Computed values

According to r2SCAN+SOC, the (110) facet of YCuP [I41md, #109] (thickness t = 6.9 Å) has a surface formation energy of 1.4 J/m². At the HSE06 hybrid DFT level, the (100) surface of Na4LiI5 [Immm] (6.7 Å film) shows a surface formation energy of 0.2 J/m². At the DFT-LDA level, the (100) facet of U2Co2In [P4/mbm, #127] (thickness t = 11.0 Å) shows a total magnetic moment per atom of 0.3 μB per atom. According to revTPSS, the (001) facet of PtSbAs [P213, #198] (thickness t = 6.2 Å) (remark: doubtful: it includes the strain energy of another functional's geometry) has a surface formation energy of 0.9 J/m². According to SG4, the (11-20) surface of Hf3VAl2C2 [P3m1] (6.3 Å film) has a calculated energy band gap of 0.0 eV. According to HSE03, the point defect Nb_Cr in CrMnAl [I4mm, #107] (1 out of 9) has an electronic density of states near the Fermi level (within about 0.4 eV) of 0.463 states/eV per atom. According to HSE06 hybrid DFT, the point defect Nb_Sn in SrLa2SnO6 [P21/c, #14] (1 out of 4) has a calculated largest E_g near the Fermi energy of 2.224 eV, a calculated energy gap between occupied and unoccupied states of 1.519 eV, a net magnetic moment of the simulation cell (spin only) of 1 μ_B and a largest local magnetic moment (spin contribution) of 0.506 μ_B. At the SevenNet-0 (machine-learned potential) level, MnCuIn2 [P4/mmm, #123] shows a polycrystalline shear modulus in the Voigt-Reuss-Hill approximation of 14.30 GPa, an aggregate Young's modulus Y (VRH) of 40.23 GPa, an elastic constant C11 of 105.5 GPa, an elastic constant C12 of 46.96 GPa, an elastic constant C13 of 67.88 GPa and an elastic constant C33 of 73.33 GPa.